Calculated properties

Calculations on BaCaCuF7 [P21/c] with r²SCAN yield an EFG tensor eigenvalue V$_{zz}$ for Ba of 7.67 ×10²¹ V/m², an asymmetry parameter of the electric field gradient at Ba of 0.30, a Ba quadrupolar coupling constant C$_Q$ (absolute value) of 43.8 MHz, a position of the highest-frequency peak in the barium NQR spectrum of 22.2 MHz, an EFG tensor eigenvalue V$_{zz}$ for Ca of 3.23 ×10²¹ V/m² and an asymmetry parameter of the electric field gradient at Ca of 0.22.